Sb on Sn's site beside a vacancy of S in free-standing monolayer 1T-SnS2
functional: HSE06
remark: not checked against measurements
binding energy Eb (neutral pair from neutral constituents, isolated defects minus complex): 0.79 eV

a free-standing (001) film of 6 cation layers cut from brookite (Pbca) TiO2, indexed on a 9.2 × 5.4 × 5.1 Å cell, with 2 NH3 taken up on each face per 50 Å² cell
functional: one-shot HSE06 on r2SCAN+rVV10 orbitals and geometries
remark: not checked against measurements
E_surf (mean of both faces, relative to the crystal and free NH3 at 0 K): 0.46 J/m^2
total-energy change on adsorption per NH₃ added to the pristine slab (negative if stabilizing): -0.755 eV

pseudomorphic Nb on bare cubic TaN(100)
functional: rev-vdW-DF2
remark: the same calculation in r2SCAN+rVV10 missed its lab check on wetting; depends on the slab's thickness, as the crystal is unstable; a soft, vacancy-free slab, unlike the real crystal; the slab's layers can slide, which moves energies by 0.2 eV
differential formation energy per atom of monolayer 1, unstrained bulk metal reference (wetting if negative): 0.39 eV
per-atom energy of added monolayer 2 with the unstrained bulk metal as zero: 0.06 eV
energy per unit area to cover the bare substrate with one monolayer taken from the bulk metal: 0.65 J/m^2

one Mn atom on a free-standing octahedral (1T) PtSe₂ monolayer missing one Se atom from its upper face
functional: RPBE on r2SCAN+rVV10 geometries
remark: the same calculation in r2SCAN+rVV10 missed its lab check; the top is a crossing of two electronic states
saddle-point energy for permeation relative to the free atom: -1.78 eV
energy of the penetration transition state referenced to the adatom on the pristine sheet: -0.35 eV

gas-phase reaction FeCpCl(CO)2 → FeCl(CO)2 + Cp
functional: a collision-limit estimate on r2SCAN-D4//PBE0-D3(BJ)
remark: not checked against measurements; a ground state's spin is unsure
log10 k∞ (s⁻¹), upper bound, 200 °C: -11.1
log10 k∞ (s⁻¹), upper bound, 300 °C: -5.4
log10 k∞ (s⁻¹), upper bound, 400 °C: -1.3

gas-phase encounter complex of MoOF₄ and Si(OH)(OSiH₃)₃ leading to MoO(OH)F₃ and SiF(OSiH₃)₃, singlet; second reactant: a molecular model of a lone silanol; surface modeled: silica
functional: ωB97X-D3(BJ)
distance between the Si and F atoms that become bonded in the reaction: 3.03 angstrom
Mayer bond index of the Si-F bond that the reaction creates: 0.00

H-terminated Si(111) with one H per top-layer Si atom, etch step (*Si)3SiH + H2O(g) + H2O(g) → (*Si)2SiH(OH) + *SiH + H2O(g) (H2O breaking the Si-Si back bond, with a second H2O as the proton's relay), 1.15 nm^2 surface supercell
functional: r2SCAN+rVV10
lower limit of the imaginary vibrational frequency at the transition state: 1097 cm-1

gas-phase dissociative electron attachment e⁻ + ZnMe(NHMe) → Zn(NHMe) + CH3⁻
functional: B2GP-PLYP-D3(BJ)//ωB97X-D3(BJ)
remark: not checked against measurements
0 K thermochemical limit for the reaction: 3.22 eV

amorphous oxide with a metal composition of In:Ga:Zn = 2:1:1, Zn atom (bonded to 4 O at 1.93 to 2.03 Å), non-defective cell, melt-quench realization 1
functional: LAK on r2SCAN geometries
remark: such values missed their lab check; a learned potential made the glass
zinc-67 quadrupolar coupling C_Q: -15.8 MHz

gas-phase reaction BiH2(nPr) → BiH2 + nPr
functional: a collision-limit estimate on ωB97M-V//PBE0-D3(BJ)
remark: not checked against measurements
log10 k∞ (s⁻¹), upper bound, 200 °C: -2.1
log10 k∞ (s⁻¹), upper bound, 300 °C: 1.6
log10 k∞ (s⁻¹), upper bound, 400 °C: 4.1

amorphous Si₄₀O₇₀ cell representing SiOₓ at x = 1.75, one Ar atom, TS geometry at one supercell's bottleneck, ringed by 7 Si and 7 O atoms and centred 1.96 Å from the nearest atom of the empty host, with a closest Ar–O contact of 2.60 Å
functional: r2SCAN+rVV10
remark: the glass is a bond-switching model
rigid-host harmonic ω_max of the guest: 250 cm-1
rigid-host harmonic frequency ω of guest mode 2 (in descending order of frequency): 120 cm-1

bond scission of adsorbed NBN that gives BN* and N* on ruthenium (0001)
functional: harmonic transition-state theory on optB88-vdW//rev-vdW-DF2
remark: the same calculation in rev-vdW-DF2 missed its lab check on barriers
decadic logarithm of the forward rate coefficient in s⁻¹ at 200 °C: 0.7
decadic logarithm of the forward rate coefficient in s⁻¹ at 300 °C: 2.9
decadic logarithm of the forward rate coefficient in s⁻¹ at 400 °C: 4.4
log10(k_rev/s⁻¹) at 300 °C, per site at unit coverages: -0.5

0.5 ML O(3-fold hollow)/Mo(110)-(2×1), C atom (in C6H8Ru; bonded to H, 2 C and Ru; one of 4 alike) of reacted (benzene)(1,3-cyclohexadiene)ruthenium (split into C6H8Ru (on Mo and O) and C6H6 (with no bond to the surface)), areal coverage of 0.89 per square nanometer
functional: PBEsol ΔSCF on r2SCAN+rVV10 geometries
remark: its lab check passed, but had no case like this; other products may be lower
C 1s BE (vs. EF, one-point calibration to experiment): 284.37 eV

wz-Al₀.₇₅Sc₀.₂₅N with a cation-site Y concentration of 8.33%, (0001)-oriented film at -1% biaxial strain, single Al₃₂Sc₁₂Y₄N₄₈ special quasirandom structure, monodomain
functional: r2SCAN
remark: not checked against measurements
elastic stiffness coefficient c11 (Voigt notation): 300 GPa
elastic stiffness coefficient c12 (Voigt notation): 154 GPa
elastic stiffness coefficient c13 (Voigt notation): 127 GPa
elastic stiffness coefficient c33 (Voigt notation): 244 GPa
elastic stiffness coefficient c44 (Voigt notation): 89 GPa

Ga₂O₃ (space group C2/m, no. 12), β-gallia structure, lattice parameters b < c < a, monoclinic angle 104°, uniaxially strained normal to the (100) plane, laterally clamped
functional: r2SCAN
remark: past the first instability in r2SCAN
energy relative to the unstrained structure at 9% tensile strain: 51.0 meV atom⁻¹
energy relative to the unstrained structure at 9.8% tensile strain: 58.1 meV atom⁻¹
energy relative to the unstrained structure at 10.5% tensile strain: 65.0 meV atom⁻¹
energy relative to the unstrained structure at 12% tensile strain: 76.8 meV atom⁻¹

I-atom loss on electron ionization of gaseous CClI₃ (products: CClI₂⁺ + I + 2 e⁻)
functional: PBE0-D3(BJ)//ωB97X-D3(BJ)
0 K thermochemical limit for the reaction: 9.15 eV